Formula & Space group & Case & Theory & Density of electronic states g(E) within roughly 0.2 eV on either side of the Fermi level [states/eV per atom] \\
\hline
Sr2Sn2Bi & Cmmm & (110) surface, 8.7 Å film & r2SCAN & 0.551 \\